DFT results

PBEsol on HSE06 geometries run on monoclinic hafnium oxide, Cu_i–Ba_Hf pair, charge +1, spin 1, about C1 symmetry, nucleus: O with 1 O at 2.04 Å and 4 Hf at 2.14 to 2.75 Å, 4.88 Å from the atom with the most spin finished: ¹⁷O isotropic hyperfine coupling constant = -30.0 MHz, anisotropic ¹⁷O hyperfine coupling constant b (A∥ = a + 2b) = -37.1 MHz, oxygen-17 quadrupole coupling constant (QCC) = -5.89 MHz, atomic spin population (Voronoi partitioning) = 0.460 electrons